First-principles data

1. Sc6SbO12 in R-3: DFT (r2SCAN) average Bader charge of Sc 2.12 e, average Bader charge of Sb 3.09 e, average Bader charge of O -1.32 e
2. PtSrAs in P6₃/mmc, #194: DFT (r2SCAN) shear modulus 34.4 GPa, modulus of elasticity 90.4 GPa, transverse contraction ratio 0.31, volumetric mass density 8.36 g cm⁻³, incompressibility K 75.3 GPa, universal anisotropy factor A_U 0.47
3. Ni₄La₂P₃ in I4̄m2, #119: DFT (r2SCAN) bare conduction-electron plasma energy E_p 2.44 eV, lowest unscreened intraband plasma energy over electric-field directions 1.44 eV, ħω of the lowest plasmon 15.40 eV, solar absorptance of an opaque sample 50 %, luminous transmittance T_lum for a 10 nm thin film 29 %, width of the hyperbolic frequency range 0.01 eV
4. Cr₃V₄ in Cm, #8: DFT (r2SCAN) bulk resistivity times mean free path along the axis where the product is largest 13.4 ×10⁻¹⁶ Ω m²
5. Al₅Ni₂NbTi₂ in P4/mbm, #127: DFT (r2SCAN) (remark: metallic, and in good metals electrons carry most of the heat) bulk modulus divided by modulus of rigidity 1.75, longitudinal wave velocity 7.19 km s⁻¹, transverse sound velocity 4.09 km s⁻¹, mean sound speed 4.55 km s⁻¹, θ_D 553 K, minimal lattice thermal conductivity (k_min) 1.4 W/mK
6. In₄NiBa in Cmcm, #63: DFT (r2SCAN) distance between the nearest nickel and indium atoms 2.55 angstrom, closest In–In contact distance 2.91 angstrom, distance between the nearest barium and indium atoms 3.47 angstrom
7. MnZrGe₂ in P4/nmm, #129: DFT (r2SCAN) heat of formation -0.54 eV per atom
8. Ni₃MnSc₂ in P6₃/mmc, #194: DFT (r2SCAN) heat of formation -0.43 eV per atom
9. SrRhPdAl5 in Imm2: DFT (r2SCAN) heat of formation -0.68 eV per atom
10. Y5Si4 in P21/c: DFT (r2SCAN) average Bader charge of Y 1.53 e, average Bader charge of Si -1.92 e
11. Y3BiSb2 in Immm: r2SCAN+rVV10 bismuth electric field gradient (V_zz) -2.16 ×10²¹ V/m², Bi quadrupolar asymmetry parameter η_Q 0.14, unsigned quadrupole coupling constant (QCC) of Bi 22.0 MHz, highest Bi NQR frequency 3.67 MHz, antimony electric field gradient (V_zz) 0.59 ×10²¹ V/m², Sb quadrupolar asymmetry parameter η_Q 0.36
12. MgSc₃C in Pm3̄m, #221: DFT (r2SCAN) Im ε_inter at ħω = 3 eV 14, Im ε_inter at ħω = 5 eV 7.2
13. TlCsGeOSe₂ in C2/m, #12: r2SCAN+rVV10 heat of formation -1.09 eV per atom
14. Mg4Au2Ga5 in P2/m: DFT (r2SCAN) computed band gap 0.00 eV
15. Sc₂CsCl₇ in P2₁/m, #11: r2SCAN with spin–orbit coupling SOC-induced valence-band spin splitting 0.00 meV, valence-band spin-splitting coefficient α 0.00 eV Å, CB spin splitting 0.00 meV, spin-splitting coefficient α_CB 0.00 eV Å
16. Cs2Sn3Sb2S10 in P21/c: r2SCAN+rVV10 effective mass of holes in a direction inclined at 4° to [101̄] 5.8 mₑ, hole effective mass along the b axis 8.5 mₑ, hole effective mass at 26° from the normal to the bc plane 9.1 mₑ